We ran r²SCAN on TaRh6Sb (tantalum rhodium antimonide) [I4/mmm, #139] and found that its energy of formation is -0.45 eV per atom.
When Fe2Al2Si3 [Fmm2] is calculated with r²SCAN, the energy of formation is 0.01 eV per atom.
When ZnHfWO6 (zinc hafnium tungsten oxide) [Pbcn, #60] is calculated with r2SCANh, the energy of formation is -2.67 eV per atom.
We ran r²SCAN on Fe3SnSi [P4/nmm] and found that its energy of formation is -0.10 eV per atom.
We ran r2SCAN+rVV10 on Sb3Te7 [P-3m1, #164] and found that its energy of formation is -0.08 eV per atom.
We ran r2SCAN+rVV10 on Mg2Cd3S5 (magnesium cadmium sulfide) [C2, #5] and found that its energy of formation is -1.13 eV per atom.
We ran r²SCAN on Cu2Zn3O4 [I-42m] and found that its energy of formation is -1.11 eV per atom.
We ran r2SCAN+U on Ni2BaSiO6 [Cm, #8] and found that its energy of formation is -2.09 eV per atom.
When Y3InN4 [P2/m] is calculated with r²SCAN, the energy of formation is -1.40 eV per atom.
When RbNiO2 (rubidium nickel oxide) [I-42d, #122] is calculated with r²SCAN, the energy of formation is -1.25 eV per atom.
When AgMn2AlTe4 (silver manganese aluminum telluride) [C2, #5] is calculated with r2SCAN+rVV10, the energy of formation is -0.42 eV per atom.
We ran r2SCAN+rVV10 on Ag5S3 (silver sulfide) [I4/m, #87] and found that its energy of formation is -0.10 eV per atom.